Simulation summary

BaLa2S4 (I-42d)
functional: r²SCAN+rVV10
quadrupole coupling size (La): 35.5 MHz
highest NQR line (La): 6.82 MHz
field gradient Vzz (S): 1.86 ×10²¹ V/m²
field gradient's asymmetry (S): 0.81
quadrupole coupling size (S): 3.12 MHz
highest NQR line (S): 1.72 MHz

LiAg3O2 (Ibam)
functional: r²SCAN
quadrupole coupling size (O): 1.36 MHz
highest NQR line (O): 0.406 MHz